DFT results

the reaction SiH3SiH2* → SiH3* + SiH2* on Cu(111)
functional: harmonic transition-state theory on optB88-vdW//rev-vdW-DF2
remark: the same calculation in rev-vdW-DF2 missed its lab check on barriers
lg(k_fwd/s⁻¹) at 200 °C: 11.4
lg(k_fwd/s⁻¹) at 300 °C: 11.7
lg(k_fwd/s⁻¹) at 400 °C: 11.9
lg(k_rev/s⁻¹) at 300 °C, site-normalised, unit coverages: 11.2

Mo (space group Im3̄m, No. 229), Rh_Mo center
functional: PBEsol + defect scattering theory
Δρ0/c in the dilute limit: 5.64 μΩ cm per at.%

phosphosilicate glass with one P to eight Si (modelled as Si32P4O74), reaction P=O + H2O → P(OH)-OH of one molecule with one P=O bond, lowest found in a search over such bonds
functional: r²SCAN+rVV10
remark: barely checked against measurements; the glass is a bond-switching model; probably about 0.2 eV too low, to judge by coupled cluster on molecules
ETS (vs. free gas + empty glass): 0.69 eV

hydroxylated α-cristobalite SiO₂(101) with 4.9 single silanols per nm², reaction O-SiPh(OMe)2* + H2O → O-SiPh(OH)(OMe)* + MeOH (co-reactant's ligand exchange; following O-H* + SiPh(OMe)3 → O-SiPh(OMe)2* + MeOH; the grafted Si is bonded to one O of the surface), 1.63 nm² simulation cell
functional: ωB97M-V//r²SCAN+rVV10
remark: r2SCAN+rVV10 missed its lab check on barriers; a higher saddle may lie on the way
Ea (relative to the adsorbed state): 1.38 eV
ETS relative to separated reactants: 0.63 eV
ΔE‡_rev (adsorbed products): 1.24 eV